First-principles data

According to PBEsol with spin–orbit coupling, Ge3 Ir1 La1 (I4mm) has a plasma frequency along the a axis of 3.4 eV and a ħω_p,c of 3.9 eV. At the PBEsol level, MnAl2 (Cmcm) shows a spin-resolved plasma frequency ωp (each spin) of 2.1 eV, a DOS at EF per spin channel of 0.24 per eV per atom, an EPC constant λ (each spin) of 0.46 and a transport electron-phonon coupling constant for each spin channel of 0.42. At the r2SCAN level, S4 Si1 Y5 (I4/m) shows a plasma frequency along the a axis of 4.7 eV and a ħω_p,c of 5.4 eV. At the r2SCAN level, Ge2 Ru2 Sr1 (I4/mmm) shows a plasma energy ħω_p of 2.8 eV, a ⟨v_F²⟩^(1/2) of 0.40 ×10⁶ m/s, a total DOS at the Fermi level (both spins) of 0.37 per eV per atom, an electron–phonon coupling constant λ of 0.21, a λtr of 0.20 and a λtr-weighted median phonon energy of 15 meV. At the r2SCAN level, Co7NiSi16 (Fm-3m) shows a plasma energy ħω_p of 5.9 eV, a ⟨v_F²⟩^(1/2) of 0.78 ×10⁶ m/s, a logarithmic average phonon frequency ω_log of 28 meV, a ħω̄_2 of 34 meV, an electron-phonon coupling constant λ times mean square phonon energy of 390 meV² and a phonon energy ħω where cumulative λ(ω) reaches λ/2 of 35 meV. At the r2SCAN level, Ge1 Pd1 Sc1 (P-62m) shows a plasma energy ħω_p of 3.8 eV, a ⟨v_F²⟩^(1/2) of 0.38 ×10⁶ m/s, a total DOS at the Fermi level (both spins) of 0.65 per eV per atom, an electron–phonon coupling constant λ of 0.63, a λtr of 0.63 and a λtr-weighted median phonon energy of 12 meV. At the r2SCAN level, Pd2 Pt5 Zr1 (I4/mmm) shows a plasma energy ħω_p of 4.0 eV, a ⟨v_F²⟩^(1/2) of 0.30 ×10⁶ m/s, a logarithmic average phonon frequency ω_log of 12 meV, a ħω̄_2 of 14 meV, an electron-phonon coupling constant λ times mean square phonon energy of 69 meV² and a phonon energy ħω where cumulative λ(ω) reaches λ/2 of 12 meV. According to r2SCAN, O1 Zn1 Zr3 (Cmcm) has a plasma energy ħω_p of 3.5 eV, a ⟨v_F²⟩^(1/2) of 0.36 ×10⁶ m/s, a logarithmic average phonon frequency ω_log of 17 meV, a ħω̄_2 of 21 meV, an electron-phonon coupling constant λ times mean square phonon energy of 230 meV² and a phonon energy ħω where cumulative λ(ω) reaches λ/2 of 18 meV. According to r2SCAN, Pt4 Si1 (P4/nmm) has a plasma energy ħω_p of 5.5 eV, a ⟨v_F²⟩^(1/2) of 0.62 ×10⁶ m/s, a total DOS at the Fermi level (both spins) of 0.46 per eV per atom, an electron–phonon coupling constant λ of 0.29, a λtr of 0.30 and a λtr-weighted median phonon energy of 12 meV. According to PBEsol with spin–orbit coupling, C2 Ta1 Ti1 (R-3m) has a plasma energy ħω_p of 6.2 eV, a ⟨v_F²⟩^(1/2) of 0.72 ×10⁶ m/s, a logarithmic average phonon frequency ω_log of 36 meV, a ħω̄_2 of 50 meV, an electron-phonon coupling constant λ times mean square phonon energy of 1200 meV² and a phonon energy ħω where cumulative λ(ω) reaches λ/2 of 36 meV. At the PBEsol with spin–orbit coupling level, Rb2Au3 (Immm) shows a plasma energy ħω_p of 3.9 eV, a ⟨v_F²⟩^(1/2) of 0.88 ×10⁶ m/s, a total DOS at the Fermi level (both spins) of 0.21 per eV per atom, an electron–phonon coupling constant λ of 0.24, a λtr of 0.22 and a λtr-weighted median phonon energy of 6.8 meV. According to r2SCAN, orthorhombic PdGe has a plasma frequency along the a axis of 5.5 eV, a b-axis plasma energy of 5.4 eV and a ħω_p,c of 4.6 eV. At the r2SCAN level, Ca2Pt3CuSi4 (P-4m2) shows a plasma energy ħω_p of 4.9 eV, a ⟨v_F²⟩^(1/2) of 0.65 ×10⁶ m/s, a total DOS at the Fermi level (both spins) of 0.37 per eV per atom, an electron–phonon coupling constant λ of 0.55, a λtr of 0.59 and a λtr-weighted median phonon energy of 10 meV. According to r2SCAN, Au2 Y1 (I4/mmm) has a plasma energy ħω_p of 4.9 eV, a ⟨v_F²⟩^(1/2) of 0.75 ×10⁶ m/s, a total DOS at the Fermi level (both spins) of 0.34 per eV per atom, an electron–phonon coupling constant λ of 0.22, a λtr of 0.23 and a λtr-weighted median phonon energy of 8.5 meV. According to PBEsol with spin–orbit coupling, La1 Rh2 Sn2 (P4/nmm) has a plasma energy ħω_p of 3.8 eV, a ⟨v_F²⟩^(1/2) of 0.42 ×10⁶ m/s, a total DOS at the Fermi level (both spins) of 0.69 per eV per atom, an electron–phonon coupling constant λ of 0.62, a λtr of 0.65 and a λtr-weighted median phonon energy of 8.2 meV. At the r2SCAN level, L21 NdAu₂In shows a plasma energy ħω_p of 5.8 eV, a ⟨v_F²⟩^(1/2) of 0.87 ×10⁶ m/s, a total DOS at the Fermi level (both spins) of 0.38 per eV per atom, an electron–phonon coupling constant λ of 1.07, a λtr of 0.98 and a λtr-weighted median phonon energy of 3.3 meV. At the r2SCAN level, O1 Ti6 (P-31m) shows a plasma energy ħω_p of 2.6 eV, a ⟨v_F²⟩^(1/2) of 0.26 ×10⁶ m/s, a total DOS at the Fermi level (both spins) of 0.61 per eV per atom, an electron–phonon coupling constant λ of 0.41, a λtr of 0.41 and a λtr-weighted median phonon energy of 21 meV. At the r2SCAN level, YPt2B (P6222) shows a plasma energy ħω_p of 1.6 eV, a ⟨v_F²⟩^(1/2) of 0.26 ×10⁶ m/s, a logarithmic average phonon frequency ω_log of 17 meV, a ħω̄_2 of 34 meV, an electron-phonon coupling constant λ times mean square phonon energy of 160 meV² and a phonon energy ħω where cumulative λ(ω) reaches λ/2 of 15 meV. At the r2SCAN level, CrB-type ScSi shows a plasma frequency along the a axis of 2.4 eV, a b-axis plasma energy of 2.9 eV and a ħω_p,c of 5.8 eV. According to r2SCAN, CaC6 (R-3m) has a plasma energy ħω_p of 6.1 eV, a ⟨v_F²⟩^(1/2) of 0.86 ×10⁶ m/s, a logarithmic average phonon frequency ω_log of 32 meV, a ħω̄_2 of 73 meV, an electron-phonon coupling constant λ times mean square phonon energy of 4600 meV² and a phonon energy ħω where cumulative λ(ω) reaches λ/2 of 35 meV. According to r2SCAN, In2 Ni1 Y1 (Cmcm) has a plasma energy ħω_p of 3.7 eV, a ⟨v_F²⟩^(1/2) of 0.52 ×10⁶ m/s, a total DOS at the Fermi level (both spins) of 0.40 per eV per atom, an electron–phonon coupling constant λ of 0.26, a λtr of 0.27 and a λtr-weighted median phonon energy of 13 meV. At the r2SCAN level, B4 Nb1 Sc1 (Immm) shows a plasma frequency along the a axis of 4.2 eV, a b-axis plasma energy of 4.3 eV and a ħω_p,c of 4.2 eV. At the PBEsol with spin–orbit coupling level, Hf1 Nb15 (Pm-3m) shows a plasma energy ħω_p of 7.3 eV, a ⟨v_F²⟩^(1/2) of 0.50 ×10⁶ m/s, a total DOS at the Fermi level (both spins) of 1.48 per eV per atom, an electron–phonon coupling constant λ of 1.47, a λtr of 1.39 and a λtr-weighted median phonon energy of 15 meV. According to r2SCAN, Ba3 Si4 Zn2 (C2/m) has a plasma energy ħω_p of 2.0 eV, a ⟨v_F²⟩^(1/2) of 0.39 ×10⁶ m/s, a logarithmic average phonon frequency ω_log of 16 meV, a ħω̄_2 of 21 meV, an electron-phonon coupling constant λ times mean square phonon energy of 120 meV² and a phonon energy ħω where cumulative λ(ω) reaches λ/2 of 17 meV.